reaction HCl* → Cl* + H* on Si-terminated tetragonal MoSi2(112) precovered with 3.2 CH per nm², 1.24 nm² of surface per periodic cell by optB88-vdW//rev-vdW-DF2 (remark: the same calculation in rev-vdW-DF2 missed its lab check on clean surfaces' barriers; any barrier to entering the layer is left out) → saddle-point energy with respect to the gaseous reactant -0.30 eV
reaction Ru(EtCp)(dmpd)* → Ru(cyclo[C(CHCH3)CHCHCHCH])(dmpd)* + H* on Ru(10-11), dmpd: 2,4-dimethylpentadienyl by RPBE//rev-vdW-DF2 → saddle-point energy with respect to the gaseous reactant 1.05 eV
the reaction NH3* → NH2* + H* on Mo(110) precovered with 2.9 (CH3)3CN per nm², 1.75 nm² cell by RPBE//rev-vdW-DF2 (remark: any barrier to entering the layer is left out) → saddle-point energy with respect to the gaseous reactant 0.64 eV
the reaction Ir(acac)3* → Ir(acac)2* + acac* on Ir(111) precovered with 5.0 O per nm², 1.61 nm² cell, acac: acetylacetonate by RPBE//rev-vdW-DF2 (remark: any barrier to entering the layer is left out; DFT didn't follow the whole path) → saddle-point energy with respect to the gaseous reactant 3.06 eV
surface reaction CF2O_ads → CF2_ads + O_ads on single-crystal Rh(111) by RPBE//rev-vdW-DF2 → saddle-point energy with respect to the gaseous reactant 1.26 eV